DFT results

At the DFT (r2SCAN) level, D019 Fe3Ga in P6_3/mmc, No. 194 (+1.6% biaxial strain parallel to (10-10), zero out-of-plane strain) shows a total magnetic moment per atom of 1.93 Bohr magnetons per atom. At the PET-OMat-S (machine-learned potential) level, TaNbMo2P4 in Amm2 shows a mean atomic volume of 15.3 Å3/atom. According to PET-OMat-S (machine-learned potential), monoclinic CdHgZnTe3 in Cm, No. 8 has a G_Hill of 15.62 GPa, a polycrystalline Young's modulus (Hill) of 40.98 GPa, a Poisson's ratio (Hill) of 0.312, a longitudinal sound speed in the polycrystalline material of 3.042 km/s, a polycrystalline transverse sound velocity of 1.590 km/s and a Debye temperature ΘD from the average sound velocity of 163.3 K. At the PET-OMat-S (machine-learned potential) level, Mg8SeTe7 in P3m1 shows a B0 of 35 GPa. At the MS-PBEl level, monoclinic Y4Hf3ZrPb4 in C2/m, No. 12 (fixed Y4Hf3ZrSb4 cell) shows an electronic DOS in a window of about ±0.4 eV centered on the Fermi energy of 1.055 states/eV per atom. According to DFT (r2SCAN), cubic LiHfRhPb in F-43m, No. 216 has an orientationally averaged effective hole mass (harmonic average) of 0.482 m0. At the PBEsol+U level, hexagonal CdMgO2 in P6_3/mmc, No. 194 shows a mean atomic volume of 15.6 Å3/atom. At the DFT-LDA level, monoclinic Rb2NaGaI4 in P2/m, No. 10 (at 1 GPa) shows a mean atomic volume of 35.9 Å3/atom.